Calculated properties

r²SCAN+rVV10 run on one Rh atom on a free-standing octahedral (1T) PtS₂ monolayer missing one S atom from its upper face, landing site when arriving from above, periodic 47-atom sheet finished: highest filled level relative to the vacuum (on the atom's side) = -6.28 eV, lowest empty level relative to the vacuum (on the atom's side) = -5.41 eV
RPBE on rescaled rev-vdW-DF2 geometries run on arsenic substituting for a single silicon atom 3.1 Å beneath the nickel-terminated (100) surface of delta-Ni₂Si, shortest axis b, longest axis c (remark: the same calculation in rev-vdW-DF2 missed its lab check on pure metals; the clean slab may be magnetic; run without spin, though it may be magnetic) finished: substitution energy (As taken from gaseous AsH3 minus 3/2 H2, Si returned to solid Si) = 0.69 eV